Computed values

- HfZrO4 in Pc, interstitial N, polar orthorhombic phase, Hf and Zr in alternate (001) planes, charge +2, spin 1/2, about C1 symmetry, nucleus: O with 1 N at 1.31 Å, 2 Hf at 2.17 to 2.29 Å and 1 Zr at 2.74 Å, 1.31 Å from the atom with the most spin: PBEsol on HSE06 geometries ¹⁷O isotropic hyperfine coupling constant -7.25 MHz, ¹⁷O axial hyperfine parameter b with A∥ = a + 2b -33.0 MHz, nuclear quadrupole coupling constant of ¹⁷O -10.5 MHz, net unpaired spin inside the atomic Voronoi polyhedron 0.194 electrons
- single gas-phase pair of neutral Nb and Re atoms, lowest electronic state found, relative to the separate atoms: scalar-relativistic LDA (remark: not checked against measurements) potential energy of interaction with the atoms 0.8 Å apart 615.5 eV, potential energy of interaction with the atoms 0.9 Å apart 362.1 eV, potential energy of interaction with the atoms 1 Å apart 213.5 eV
- the gas-phase reaction NiHCl → Ni + HCl: r2SCAN-D4//PBE0-D3(BJ) (remark: not checked against measurements; the saddle lies below the separated products; the program warned about an electronic state) one-step enthalpic barrier at 298 K 156.1 kJ/mol
- Ge adatom on a freestanding 2H-WSe2 monolayer: rev-vdW-DF2 (remark: not checked against measurements) binding energy of the free neutral atom to the sheet (positive if bound) 1.09 eV